Task: estimate the LDA result for B32 AlLi (+0.75% biaxial strain in the (110) plane).
Answer: mean density of states in a window of roughly ±0.2 eV centred on E_F 0.200 states/eV per atom and average Fermi velocity 5.395 10⁵ m/s

Task: estimate the r2SCAN result for magnesium zinc oxide (MgZn2O3) [I4/mmm] (at 1.5 GPa).
Answer: volume 9.5 Å³ per atom